DFT results

- Ru diffusion along the coincidence interface of Cu(111) with β-Si3N4(0001), near-coincidence 9:1 cell, rotated through 0°, Si3N4 layer under -0.3% and -0.3% in-plane strain: DFT (r2SCAN) (remark: this method missed its lab check; an idealized interface; may depend on the cell's width) migration activation energy Em of interstitial(cy) Ru parallel to [-101] 2.28 eV, migration activation energy Em of interstitial(cy) Ru parallel to [1-21] 2.28 eV